Simulation summary

Calculations on vacancy-mediated migration of osmium in WC [P-6m2] (substitutional on the W site, paired with V_W) with r2SCAN yield a Bader charge of Os (in the lowest state) of 0.66 e, a magnetic moment of Os (in the lowest state) of 0 μB, a relaxation volume (in the lowest state) of -3.9 Å³ and a shortest Os-C distance (in the lowest state) of 2.18 Å.

Calculations on vacancy-mediated migration of osmium in NbN [P-6m2] (substitutional on the Nb site, paired with V_Nb) with r2SCAN yield a Bader charge of Os (at the transition state) of 0.60 e, a magnetic moment of Os (at the transition state) of 0.62 μB, a relaxation volume (at the transition state) of -2.4 Å³, a shortest Os-N distance (at the transition state) of 2.15 Å and a shortest Os-Nb distance (at the transition state) of 2.74 Å.